- Ir4Cu in I4/m: PBEsol average DOS within approximately ±0.4 eV of the Fermi level 0.920 states/eV per atom, modulus of rigidity (Hill average) 176.3 GPa, polycrystalline Young's modulus (Hill) 450.6 GPa, stiffness matrix element C11 528.7 GPa, stiffness matrix element C12 240.7 GPa, stiffness matrix element C13 245.5 GPa
- 4Hb-tantalum(IV) sulfide, +0.5% biaxial strain in the (0001) plane: optB88-vdW average DOS within approximately ±0.4 eV of the Fermi level 0.559 states/eV per atom, strain energy per atom 0.712 meV per atom, average in-plane stress (tensile positive) 1.121 GPa